Simulation summary

Within RPBE//rev-vdW-DF2, H2 adsorbed on Ru(10-15) precovered with 2.4 Me-amd per nm² (1.69 nm² cell, Me-amd: N,N'-dimethylacetamidinate) (remark: the same calculation in rev-vdW-DF2 missed its lab check on clean surfaces; an adsorbed state may be short-lived; it may split as it lands; the clean surface's cell may differ in width) is found to have a weakening of adsorption relative to the clean surface (positive if weaker) of 0.30 eV.